Within DFT (PBEsol), HfZr2TiS8 in P-42m is found to have a volume of 19.4 Å³/atom.
Within rev-vdW-DF2, Ge2VSbTe5 in P3m1 (uniaxially strained by +1% along [11-20]) is found to have a magnetization M of 0.23 μB/atom.